Calculated properties

According to DFT (PBE), an arsenic substitutional on oxygen in Ag₆CuLiO₄ [C2] (substituted fraction x = 1/8) has an average of the 5 shortest interatomic distances from the doping site of 2.554 Å and a volumetric strain based on volume per atom of 4.353 %.

According to DFT (PBE), a lead substitutional on silver in silver chromium diselenide [R3m] (+1% (0001) epitaxial strain, dopant fraction 1/7) has an average of the 5 shortest interatomic distances from the doping site of 2.986 Å and a volumetric strain based on volume per atom of 3.073 %.